First-principles data

We ran HSE06 on tetragonal Cl4I2TiTl2 (I4/mmm, No. 139) and found that its calculated Eg is 1.94 eV.
When tetragonal FMnSbSr (P4/nmm, No. 129) is calculated with r2SCAN, the effective mass of conduction electrons within the a–b plane is 1.6 mₑ and the effective mass of electrons along the crystallographic c axis is 5.8 mₑ.
When tetragonal Ba3Cu2Zn (P4/mmm, No. 123) is calculated with r2SCAN, the average Bader volume of Ba is 29.9 Å3, the average Bader volume of Cu is 32.0 Å3 and the average Bader volume of Zn is 34.9 Å3.
When Ba8IrPd3 (C222) is calculated with r2SCAN, the plasma frequency ωp is 1.80 eV, the rms Fermi velocity ⟨v_F²⟩^(1/2) is 3.08 ×10⁵ m/s, the product of electrical resistivity ρ and carrier mean free path λ is 50.1 ×10⁻¹⁶ Ω m², the ωp,min is 1.60 eV, the ωp,max is 1.96 eV and the resistivity × MFP along the best axis is 42.4 ×10⁻¹⁶ Ω m².